{"compound": "intermetallic SrPd3CuAg", "space_group": "P6_3/mmc", "method": "HSE06 hybrid DFT", "density of states within about 0.4 eV of the Fermi level [states/eV per atom]": 0.236}
{"compound": "InMnF3", "space_group": "C2/m", "system": "(100) surface, 21.6 Å film", "method": "r²SCAN+rVV10", "remark": "not the ground state", "net moment [μB/atom]": 1.00}